DFT results

Al4GaInN6 [No. 8] was studied in SevenNet-l3i5 (machine-learned potential), where its mean atomic volume equals 11.6 Å³/atom.
Within DFT (PBEsol), FeTi6TeS [No. 174] is found to have a formation energy per atom of -0.67 eV/atom.
InGa2N3 [I-4m2] (-2% uniaxial strain along [001]) was studied in GFN1-xTB (tight binding), where its wavenumber of the lowest-lying optical phonon at the Brillouin zone centre (negative if imaginary) equals 88.75 cm⁻¹.
Within DFT (PBE), Ti2TaHfSi4 [No. 25] is found to have a mean atomic volume of 15.9 Å³/atom.
Within DFT (PBEsol), SnCoRu2 [No. 225] is found to have a lattice constant a of 6.113 angstrom, a crystal density of 11.04 g/cc and an average nearest-neighbour interatomic distance of 2.647 angstrom.
luzonite-type AlGa3As4 was studied in GFN1-xTB (tight binding), where its mean atomic volume equals 23.4 Å³/atom.
Within DFT-LDA, NbHf2TiO8 [No. 35] ([001]–[100] shear strain: +4.5%) is found to have an average nearest-neighbour interatomic distance of 1.992 angstrom, a minimum first-shell coordination distance d_min of Nb of 1.970 angstrom and a d_max from Nb to its first coordination shell of 2.027 angstrom.
In experiments on unstrained TiO2 (anatase, I41/amd), the hole mass is 0.8 m_e. TiO2-II (uniaxial strain ε = -1% along [010]) was studied in r2SCAN meta-GGA, where its hole effective mass m_h* harmonically averaged over directions equals 2.162 m_0, its total energy per atom referenced to zero strain equals 0.838 meV/atom and its uniaxial stress σ (positive in tension) equals -2.346 GPa.
Within PET-OMat-S (machine-learned potential), AlGaNP [No. 160] (remark: without LO-TO splitting) is found to have a highest optical phonon frequency at Γ of 516 cm⁻¹.
Ti3HfO8 [No. 8] was studied in HSE06 hybrid DFT, where its theoretical smallest direct gap equals 4.529 eV.
Nb3Ta2As5 [No. 166] was studied in PET-OMAD-S (machine-learned potential), where its C44 equals 88.27 GPa, its Poisson's ratio (Hill) equals 0.362, its polycrystalline longitudinal sound velocity equals 4.766 km/s, its polycrystalline transverse sound velocity equals 2.213 km/s and its θ_D from elastic constants equals 283.6 K.
Hf2TiS6 [C2/m] was studied in HSE03, where its theoretical energy gap equals 0.99 eV.